[r2SCAN] Ta2FeCoRh2Zn2 (P-4m2): interband ε2 (3 eV) = 22, interband ε2 (5 eV) = 11
[r2SCAN] thallium(III) oxide (R-3c): electrons per atom (filled shells, Tl 6s) = 0.8, band centre from the Fermi level (filled shells, Tl 6s) = -4.90 eV, electrons per atom (filled shells, Tl 6p) = 0.7, band centre from the Fermi level (filled shells, Tl 6p) = -2.60 eV, electrons per atom (filled shells, O 2p) = 4.9, band centre from the Fermi level (filled shells, O 2p) = -1.89 eV